Computed values

A (131)-oriented surface of lithium vanadium nitride (LiV₂N₃) (C2/m) was studied in r2SCAN, where its work function Φ equals 3.78 eV.